DFT-r2SCAN run on ScTiN2 (R-3m), elements: metals finished: minimum site-exchange energy of two unlike atoms = 0.25 eV
DFT-r2SCAN run on Ti2GeSi3 (Pmmn), elements: metals finished: minimum site-exchange energy of two unlike atoms = -0.02 eV